Simulation summary

[LDA] Ne in Fm-3m, #225: Poisson's ratio from the Hill-averaged bulk and shear moduli = 0.322
[TPSS] HfTi2Pt4Sb4 in Aem2 (remark: doubtful: it includes the strain energy of another functional's geometry): formation enthalpy = -0.71 eV per atom